CuSnP2 in I-42d by PBE -> volume 21.6 Å³/atom
Co3NiSi8 in I4/mmm by PBE -> lattice constant a 5.367 Å, lattice constant c 10.75 Å